Calculated properties

RPBE predicts that Nb migration in bulk fcc Rh (remark: the same calculation in r2SCAN missed its lab check) has an activation energy of diffusion, Ea, with any defect formation energy included of 3.43 eV.
RPBE predicts that H diffusion along the coincidence interface of Ir(111) with TiN(001) (16:11 coincidence cell, rotation angle 4.3°, TiN strained by 3.6% and 0.3%) (remark: the same calculation in r2SCAN missed its lab check; an idealized interface) has a Q ∥ [1̄01] (incl. any defect formation) of 0.27 eV, a Q ∥ [12̄1] (incl. any defect formation) of 0.27 eV, an activation energy difference relative to bulk diffusion, along the easiest direction of -0.04 eV and an activation enthalpy of s·δ·Dgb relative to volume diffusion, lowest-energy direction of -0.80 eV.
PBEsol predicts that N diffusion along the coincidence interface of Ru(0001) with Ta-terminated WC-type TaN(0001) (16:13 coincidence cell, rotation angle 13.9°, TaN strained by 2.2% and 2.2%) (remark: the same calculation in r2SCAN missed its lab check; an idealized interface) has a Q ∥ [21̄1̄0] (incl. any defect formation) of 2.56 eV, a Q ∥ [011̄0] (incl. any defect formation) of 2.56 eV, an activation energy difference relative to bulk diffusion, along the easiest direction of 1.49 eV and an activation enthalpy of s·δ·Dgb relative to volume diffusion, lowest-energy direction of -1.54 eV.
rev-vdW-DF2 gives Al diffusion along the coherent interface of Cu(111) with two sheets of h-BN (1:1 coincidence cell, rotation angle 0°, BN strained by 0.7% and 0.7%) (remark: the same calculation in r2SCAN missed its lab check; an idealized interface) a Q ∥ [1̄01] (incl. any defect formation) of 1.49 eV, a Q ∥ [12̄1] (incl. any defect formation) of 1.49 eV, an activation energy difference relative to bulk diffusion, along the easiest direction of -0.28 eV and an activation enthalpy of s·δ·Dgb relative to volume diffusion, lowest-energy direction of -0.36 eV.
PBEsol gives N interfacial diffusion along the coincidence boundary between Ir(111) and 3C-SiC(111) terminated by Si (4:3 coincidence cell, rotation angle 30°, SiC strained by 1.9% and 1.9%) (remark: the same calculation in r2SCAN missed its lab check; an idealized interface) a Q ∥ [1̄01] (incl. any defect formation) of 1.83 eV, a Q ∥ [12̄1] (incl. any defect formation) of 1.83 eV, an activation energy difference relative to bulk diffusion, along the easiest direction of -0.27 eV and an activation enthalpy of s·δ·Dgb relative to volume diffusion, lowest-energy direction of -2.01 eV.
PBEsol predicts that Mn migration in bulk Ru (remark: the same calculation in r2SCAN missed its lab check) has an activation energy of diffusion, Ea, with any defect formation energy included of 5.27 eV.
PBEsol gives interfacial diffusion of Sn at the Rh(111)/α-quartz SiO₂(0001) coincidence interface with O termination (13:4 coincidence cell, rotation angle 13.9°, SiO₂ strained by -1.5% and -1.5%) (remark: the same calculation in r2SCAN missed its lab check; an idealized interface) a Q ∥ [1̄01] (incl. any defect formation) of 2.73 eV and a Q ∥ [12̄1] (incl. any defect formation) of 2.73 eV.
RPBE predicts that O diffusion along the Σ13 (510)[001] symmetric tilt grain boundary in bcc W (remark: the same calculation in r2SCAN missed its lab check) has a Q ∥ [001] (incl. any defect formation) of 0.78 eV, a Q ∥ [15̄0] (incl. any defect formation) of 3.25 eV, an activation energy difference relative to bulk diffusion, along the easiest direction of 0.58 eV and an activation enthalpy of s·δ·Dgb relative to volume diffusion, lowest-energy direction of -2.57 eV.
r2SCAN predicts that Ti diffusion along the Σ3(111)[11̄0] symmetric tilt GB in fcc Al (remark: this method missed its lab check) has a Q ∥ [11̄0] (incl. any defect formation) of 2.27 eV, a Q ∥ [112̄] (incl. any defect formation) of 2.27 eV, an activation energy difference relative to bulk diffusion, along the easiest direction of -0.05 eV and an activation enthalpy of s·δ·Dgb relative to volume diffusion, lowest-energy direction of -0.06 eV.
RPBE gives Cu self-diffusion along the coincidence interface of Cu(111) with Ta-terminated trigonal Ta2N(0001) (matched at 13:9 surface cells, rotated by 13.9°, Ta2N strained by -1.2% and -1.2%) (remark: the same calculation in r2SCAN missed its lab check; an idealized interface) a Q ∥ [1̄01] (incl. any defect formation) of 1.16 eV, a Q ∥ [12̄1] (incl. any defect formation) of 1.16 eV and an activation energy difference relative to bulk diffusion, along the easiest direction of -0.54 eV.
RPBE predicts that grain boundary diffusion of Re along the Σ5 (310)[001] symmetric tilt grain boundary in fcc Ir (remark: the same calculation in r2SCAN missed its lab check; may depend on the cell's width) has a Q ∥ [13̄0] (incl. any defect formation) of 2.59 eV.
RPBE predicts that N diffusion along the coincidence interface of Mo(110) with bcc Ta(110) (matched at 9:8 surface cells, rotated by 19.5°, Ta strained by 1.1% and 1.1%) (remark: the same calculation in r2SCAN missed its lab check; an idealized interface; metastable, as the host can rebuild around the defect; the defect probably lies lower away from the interface; an atom of the conductor has entered the other material) has a Q ∥ [1̄11] (incl. any defect formation) of 1.33 eV, a Q ∥ [11̄2] (incl. any defect formation) of 1.36 eV, an activation energy difference relative to bulk diffusion, along the easiest direction of 0.64 eV and an activation enthalpy of s·δ·Dgb relative to volume diffusion, lowest-energy direction of -1.27 eV.
PBEsol predicts that Mg diffusion along the coincidence interface of Cu(111) with N-terminated wurtzite AlN(000-1) (13:9 coincidence cell, rotation angle 13.9°, AlN strained by -2.2% and -2.2%) (remark: the same calculation in r2SCAN missed its lab check; an idealized interface; the cell's two interfaces act on each other across the thin layer) has a Q ∥ [1̄01] (incl. any defect formation) of 1.31 eV, a Q ∥ [12̄1] (incl. any defect formation) of 1.31 eV, an activation energy difference relative to bulk diffusion, along the easiest direction of -0.57 eV and an activation enthalpy of s·δ·Dgb relative to volume diffusion, lowest-energy direction of -2.59 eV.
RPBE gives Ru diffusion along the Σ3(111)[11̄0] symmetric tilt GB in fcc Cu (remark: the same calculation in r2SCAN missed its lab check) a Q ∥ [11̄0] (incl. any defect formation) of 2.14 eV, a Q ∥ [112̄] (incl. any defect formation) of 2.14 eV, an activation energy difference relative to bulk diffusion, along the easiest direction of -0.06 eV and an activation enthalpy of s·δ·Dgb relative to volume diffusion, lowest-energy direction of -0.05 eV.
r2SCAN predicts that grain boundary diffusion of Cl along the Σ5 (210)[001] symmetric tilt grain boundary in fcc Ag (remark: this method missed its lab check) has a Q ∥ [001] (incl. any defect formation) of 0.58 eV and a Q ∥ [12̄0] (incl. any defect formation) of 0.71 eV.
RPBE gives Cl diffusion along the Σ19 (116)[1-10] symmetric tilt grain boundary in bcc Mo (remark: the same calculation in r2SCAN missed its lab check) a Q ∥ [11̄0] (incl. any defect formation) of 1.18 eV, a Q ∥ [331̄] (incl. any defect formation) of 2.98 eV, an activation energy difference relative to bulk diffusion, along the easiest direction of -1.82 eV and an activation enthalpy of s·δ·Dgb relative to volume diffusion, lowest-energy direction of -4.60 eV.